First-principles data

With PET-OMAD-S (machine-learned potential), we obtain for CdHgMg3Se5 (Cm, No. 8) a mean atomic volume of 27.1 Å³/atom.

Calculations on L21 ThAu2In with rev-vdW-DF2 (remark: doubtful) yield a D(E) averaged from about 0.2 eV below to about 0.2 eV above EF of 0.447 states/eV per atom and an average vF of 8.345 10⁵ m/s.